Calculated properties

Formula; Space group; Theory; Result; experiment
La2GeB2O8; Pbcn; r2SCAN; "effective hole mass parallel to b 1.7 m₀; m*h,∥c 5.8 m₀; hole effective mass along the a axis 14 m₀"; -
CsLuSe2; P63/mmc; r²SCAN+rVV10; "ab-plane hole mass 0.56 m₀; m*h,∥c 40 m₀"; -
Na5B2P3O13; P21; r2SCAN; "effective hole mass parallel to b 19 m₀; effective mass of holes at 4° to the c-axis 20 m₀"; -
Ba2B5O9(OH); P21/c; r2SCAN; "effective hole mass parallel to b 15 m₀; effective mass of holes at 6° to the c-axis 20 m₀; hole effective mass at 6° from the normal to the bc plane 24 m₀"; -
CsK2InCl6; R3; r²SCAN+rVV10; "ab-plane hole mass 18 m₀; m*h,∥c 15 m₀"; -
30R-ZnS; R3m; r2SCAN; "ab-plane hole mass 1.0 m₀; m*h,∥c 1.6 m₀"; "ZnS (wurtzite, P63mc): hole mass = 1.4 m_e (along c, A valence band); ZnS (α, P63mc): hole mass = 0.5 m_e (in the basal plane)"
NiSeO3·2H2O; P21/c; r²SCAN+U; "effective mass of holes at 14° to the c-axis 8.8 m₀; effective hole mass parallel to b 11 m₀; hole effective mass at 14° from the normal to the bc plane 22 m₀"; -
C6H14ClNO3Zn; P-1; r²SCAN+rVV10; "effective mass of holes at 4° to the c-axis 1.5 m₀; mh* (13° from b) 25 m₀; hole effective mass at 12° from the normal to the bc plane 47 m₀"; -
2H-WTe2; -; r²SCAN+rVV10; "ab-plane hole mass 0.57 m₀; m*h,∥c 1.2 m₀"; -
KPdInCl6; P312; r²SCAN+rVV10; "ab-plane hole mass 22 m₀; m*h,∥c 46 m₀"; -
Nd4Ge3S12; R3c; r2SCAN; "ab-plane hole mass 1.7 m₀; m*h,∥c 2.5 m₀"; -
CaMnOSe; Pca21; r2SCAN; "m*h,∥c 2.7 m₀; hole effective mass along the a axis 3.7 m₀; effective hole mass parallel to b 37 m₀"; -
RbK2Br3; Immm; r²SCAN+rVV10; "hole effective mass along the a axis 3.1 m₀; m*h,∥c 3.1 m₀; effective hole mass parallel to b 3.1 m₀"; -
AlPS4; P21/c; r²SCAN+rVV10; "effective mass of holes at 4° to the c-axis 0.74 m₀; effective hole mass parallel to b 2.1 m₀; hole effective mass at 4° from the normal to the bc plane 24 m₀"; -
Li2PaNpO6; R-3; r2SCAN; "ab-plane hole mass 5.7 m₀; m*h,∥c 4.0 m₀"; -
LiYBr4; P2/m; r²SCAN+rVV10; "hole effective mass along a direction 10° from [101] 0.72 m₀; hole effective mass along a direction 8° from [10−1] 2.7 m₀; effective hole mass parallel to b 25 m₀"; -